DFT results

C5H12Cl2N4OZn (space group P-1) by HSE06+D3(BJ) -> calculated bandgap 5.81 eV
Na2SiSe3 (space group #36), -1% biaxial strain in the (001) plane by TASK -> calculated direct band gap 3.790 eV